Calculated properties

formula & case & functional & remark & A_iso(¹³C) [MHz] & dipolar ¹³C hyperfine coupling constant T (A∥ = a_iso + 2T) [MHz] & atomic spin population (Voronoi partitioning) [electrons] \\
\hline
cubic diamond (carbon) & substitutional Nb atom, charge 0, spin 1/2, about D2d symmetry, nucleus: C with 4 C at 1.50 to 1.56 Å, 2.57 Å from the atom with the most spin, mean of 4 alike & DD-PBE0 on HSE06 geometries & - & -0.96 & 0.76 & 0.005 \\
4H-silicon carbide & complex of Ga on the Si site and Mg on the Si site, 4H polytype, charge -1, spin 1, on the hexagonal site of Si and the quasi-cubic site of Si, about C1 symmetry, nucleus: C with 3 Si at 1.82 to 1.84 Å and 1 Mg at 2.10 Å, 3.33 Å from the atom with the most spin & DD-PBE0 on HSE06 geometries & the ground state is unsure & 6.58 & 4.11 & 0.089 \\